Calculated properties

| formula | case | method | remark | result |
|---|---|---|---|---|
| clean monoclinic ZrO₂(-111) | ordered monolayer of the thiol C11H25NS (R-SH → RS* + H*, R = 11-aminoundecyl, H* on a surface anion) | r2SCAN+rVV10 on rev-vdW-DF2 geometries | this kind of calculation missed its lab check; at one density or more, protons moved, so the layer isn't quite the equation's product | more stable of the coverages 2.25 and 4.51 by energy per molecule 2.25 molecules/nm² |
| bare tetragonal SrTiO3(001), SrO-ended | ordered monolayer of the amine C18H39N (R-NH2 → RNH2*, R = octadecyl) | rev-vdW-DF2 | this kind of calculation missed its lab check | more stable of the coverages 3.3 and 4.95 by energy per molecule 4.95 molecules/nm² |
| bare Ta(110) substrate | ordered monolayer of the alkyne C20H38 (R-C≡CH → RCC* + ½ H2, R = octadecyl) | optB88-vdW on rev-vdW-DF2 geometries | this kind of calculation missed its lab check | grafting density σ with minimum energy per molecule (σ = 3.72, 4.35 or 5.21) 4.35 molecules/nm² |